Task: estimate the r2SCAN meta-GGA result for cubic PbF$_{2}$.
Answer: density 7.84 g/cm³ and cohesive energy 4.08 eV/atom
Experiment gives PbF2 (Fm-3m) a density of 7.79 g/cm³ (fluorite, 300 K, X-ray density). Experiment gives PbF2 (PbCl2 type, Pnma) a cohesive energy of 244.2 kcal/mol.

Q: What does r2SCAN meta-GGA give for NiFeMn$_{2}$ in P4/mmm, no. 123?
A: The density is 7.73 g/cm³, the energy above competing phases is 83 meV/atom, the cohesive energy is 4.01 eV/atom and the states at Fermi level is 0.45 per eV per atom.

Q: What does r2SCAN meta-GGA give for ThSbAs in Pnma, no. 62?
A: The density is 8.77 g/cm³, the energy above competing phases is 103 meV/atom, the cohesive energy is 4.82 eV/atom and the states at Fermi level is 0.10 per eV per atom.

Q: What does r²SCAN+D4 give for ThNCl in P4/nmm, no. 129?
A: The density is 8.06 g/cm³ and the energy above competing phases is -323 meV/atom.

Task: estimate the r2SCAN meta-GGA result for In$_{2}$Te$_{2}$Se in Cc, no. 9.
Answer: density 5.31 g/cm³, energy above competing phases 8 meV/atom and cohesive energy 2.90 eV/atom

Task: estimate the r2SCAN meta-GGA result for Ca2MnCdSb2F2 in P-4m2.
Answer: density 5.23 g/cm³, energy above competing phases 65 meV/atom and cohesive energy 3.83 eV/atom

Q: What does r2SCAN meta-GGA give for VTaH$_{4}$ in P3m1, no. 156?
A: The density is 9.29 g/cm³, the energy above competing phases is 71 meV/atom, the cohesive energy is 3.81 eV/atom and the states at Fermi level is 0.22 per eV per atom.

Q: What does r2SCAN meta-GGA give for Hf3Tc2Zn in P-3m1?
A: The density is 12.69 g/cm³, the energy above competing phases is 16 meV/atom, the cohesive energy is 5.98 eV/atom and the states at Fermi level is 0.46 per eV per atom.

Task: estimate the r2SCAN meta-GGA result for PbPtMg in F-43m, no. 216.
Answer: density 10.61 g/cm³, energy above competing phases 80 meV/atom, cohesive energy 3.93 eV/atom and states at Fermi level 0.42 per eV per atom

Task: estimate the vdW-DF3-opt2 result for PbGe$_{2}$S$_{3}$ in Ama2, no. 40.
Answer: density 5.45 g/cm³ and energy above competing phases 39 meV/atom

Q: What does r²SCAN+U give for Mn$_{2}$CoCuO$_{6}$ in P1, no. 1?
A: The density is 5.64 g/cm³.

Q: What does r2SCAN meta-GGA give for SrCdSe$_{4}$C$_{4}$N$_{4}$ in P-1, no. 2?
A: The density is 3.27 g/cm³, the energy above competing phases is 368 meV/atom and the cohesive energy is 4.56 eV/atom.

Task: estimate the r²SCAN+rVV10 result for Li$_{3}$GeS$_{3}$ in R-3, no. 148.
Answer: density 2.48 g/cm³ and cohesive energy 3.69 eV/atom

Q: What does r²SCAN+rVV10 give for InTl$_{3}$Cl$_{4}$ in R-3m, no. 166?
A: The density is 6.64 g/cm³, the energy above competing phases is 25 meV/atom and the cohesive energy is 3.02 eV/atom.

Task: estimate the r²SCAN+rVV10 result for TiCs$_{2}$F$_{6}$ in Fm-3m, no. 225.
Answer: density 4.03 g/cm³, energy above competing phases 18 meV/atom and cohesive energy 4.89 eV/atom
Experiment gives TiCs2F6 (P-3m1) a density of 4.1 g/cm³.

Task: estimate the r²SCAN+rVV10 result for AlKRb$_{2}$Cl$_{6}$ in Fm-3m, no. 225.
Answer: density 2.64 g/cm³, energy above competing phases 24 meV/atom and cohesive energy 3.57 eV/atom

Task: estimate the r2SCAN meta-GGA result for AlAg$_{2}$LiF$_{6}$ in Fm-3m, no. 225.
Answer: density 5.45 g/cm³, energy above competing phases -12 meV/atom and cohesive energy 4.30 eV/atom

Task: estimate the r²SCAN+D4 result for AsTeCl in P2$_{1}$/c, no. 14.
Answer: density 4.80 g/cm³

Task: estimate the r2SCAN meta-GGA result for Be$_{2}$Ir$_{2}$Y in I4/mmm, no. 139.
Answer: density 10.93 g/cm³, cohesive energy 5.81 eV/atom and states at Fermi level 0.325 per eV per atom

Q: What does DFT (PBE) give for cubic Sn$_{3}$Y?
A: The density is 7.01 g/cm³, the energy above competing phases is 34 meV/atom, the cohesive energy is 3.85 eV/atom and the states at Fermi level is 0.63 per eV per atom.

Task: estimate the r2SCAN meta-GGA result for NaCs$_{2}$S in P4/nmm, no. 129.
Answer: density 2.87 g/cm³, energy above competing phases 66 meV/atom, cohesive energy 2.25 eV/atom and states at Fermi level 0.31 per eV per atom

Task: estimate the r2SCAN meta-GGA result for NaSbB$_{2}$O$_{6}$ in R-3c, no. 167.
Answer: density 4.01 g/cm³ and cohesive energy 5.51 eV/atom

Q: What does r2SCAN meta-GGA give for AlSbF6 in R-3?
A: The density is 4.03 g/cm³ and the cohesive energy is 4.49 eV/atom.

Q: What does r2SCAN meta-GGA give for D022 VNi3 in I4/mmm?
A: The density is 8.68 g/cm³, the energy above competing phases is -47 meV/atom, the cohesive energy is 4.88 eV/atom and the states at Fermi level is 0.55 per eV per atom.

Task: estimate the r²SCAN+rVV10 result for LiSn in P2/m.
Answer: density 5.15 g/cm³, energy above competing phases -22 meV/atom, cohesive energy 2.89 eV/atom and states at Fermi level 0.26 per eV per atom

Q: What does r2SCAN meta-GGA give for SnCdNa$_{2}$S$_{4}$ in Pc, no. 7?
A: The density is 3.10 g/cm³, the energy above competing phases is 24 meV/atom and the cohesive energy is 3.24 eV/atom.

Q: What does r²SCAN+rVV10 give for AuRbTe$_{2}$ in P4/mbm, no. 127?
A: The density is 6.38 g/cm³, the energy above competing phases is -20 meV/atom and the cohesive energy is 2.98 eV/atom.

Q: What does r2SCAN meta-GGA give for RhCoLi$_{2}$S$_{4}$ in P-3m1, no. 164?
A: The density is 4.21 g/cm³, the energy above competing phases is 13 meV/atom and the cohesive energy is 4.06 eV/atom.

Task: estimate the r²SCAN+rVV10 result for PtGeS in P213.
Answer: density 9.79 g/cm³ and cohesive energy 5.09 eV/atom

Q: What does r2SCAN meta-GGA give for Li2BaSi in Pmmn?
A: The density is 3.01 g/cm³, the energy above competing phases is -24 meV/atom, the cohesive energy is 2.80 eV/atom and the states at Fermi level is 0.08 per eV per atom.
In the lab, it shows a density of 2.95 g/cm³ (experimental).

Task: estimate the r2SCAN meta-GGA result for PdGaO2 in R-3m.
Answer: density 7.66 g/cm³, energy above competing phases 21 meV/atom, cohesive energy 4.58 eV/atom and states at Fermi level 0.11 per eV per atom

Task: estimate the r²SCAN+rVV10 result for AuCsO in Cmcm, no. 63.
Answer: density 6.58 g/cm³, energy above competing phases 56 meV/atom and cohesive energy 3.38 eV/atom
As measured, AuCsO (tetragonal, KAgO type, I-4) has a density of 7.21 g/cm³ (X-ray).